Simulation summary

According to r2SCAN+rVV10, Ni3Pt2La in P6/mmm has a density of states within about 0.4 eV of the Fermi level of 0.778 states/eV per atom, a spin polarisation near the Fermi level of -44.69 % and a largest spin moment on one atom of 0.627 μB.
At the HSE06 level, Fe3MnNb4 in Im-3m shows a density of states within about 0.4 eV of the Fermi level of 0.587 states/eV per atom, a spin polarisation near the Fermi level of 21.53 % and a largest spin moment on one atom of 3.045 μB.
At the HSE06 level, ZnRh2Mg in P4/mmm shows a density of states within about 0.4 eV of the Fermi level of 0.378 states/eV per atom.
At the r²SCAN level, Co substituting for Cu in NbCuAl2 in P4/mmm (1 in 8) shows a density of states within about 0.4 eV of the Fermi level of 0.315 states/eV per atom, a spin polarisation near the Fermi level of -16.00 %, a net spin moment of the cell of 2.114 μB and a largest spin moment on one atom of 1.705 μB.
At the mBEEF level, nickel replacing chromium in FeCrY2 in R3m (1 in 7) shows a density of states within about 0.4 eV of the Fermi level of 1.005 states/eV per atom.
At the HSE06 level, a neutral vacant aluminum site (next to 8 Al, 2 Mo and 2 Ta) in Al9MoNbTa in Fmm2 (36-atom cell) shows a density of states within about 0.4 eV of the Fermi level of 0.130 states/eV per atom.
At the r²SCAN level, titanium replacing calcium (17-fold site) in CaSi3 in I4/mmm (1 in 16) shows a density of states within about 0.4 eV of the Fermi level of 0.336 states/eV per atom.
At the r2SCAN+D3(BJ) level, selenium replacing sulfur (site 3 of 3) in platinum sesquisulfide in C2/m (1 in 18) shows a density of states within about 0.4 eV of the Fermi level of 0.224 states/eV per atom.
At the optB88-vdW level, Au substituting for Pd in Ta3Pd in Pm-3n (1 in 8) shows a density of states within about 0.4 eV of the Fermi level of 1.036 states/eV per atom.
According to HSE06, zinc replacing gallium (6-fold site) in AlGa8Ni6 in R-3 (1 in 16) has a density of states within about 0.4 eV of the Fermi level of 0.219 states/eV per atom.
According to PBEsol, a neutral tungsten-on-tantalum antisite (site 2 of 3) in Mo3W2Ta3P8 in Pm (32-atom cell) has a density of states within about 0.4 eV of the Fermi level of 0.403 states/eV per atom.
According to HISS, PtFeHf4 in P4/mcc has a density of states within about 0.4 eV of the Fermi level of 0.641 states/eV per atom.
At the r²SCAN level, Cu substituting for Ag (next to 12 Ag) in ZrAg5 in C2/m (1 in 30) shows a density of states within about 0.4 eV of the Fermi level of 0.426 states/eV per atom.
At the PBEsol level, lanthanum replacing yttrium in AlPd4YMg2 in R-3m (1 in 4) shows a density of states within about 0.4 eV of the Fermi level of 0.409 states/eV per atom.
At the HSE12s level, Cu4Hf3Si4 in C2/m shows a density of states within about 0.4 eV of the Fermi level of 0.314 states/eV per atom.
According to HSE06, arsenic replacing germanium (4-fold site) in IrBaGe3 in I4mm (1 in 15) has a density of states within about 0.4 eV of the Fermi level of 0.288 states/eV per atom.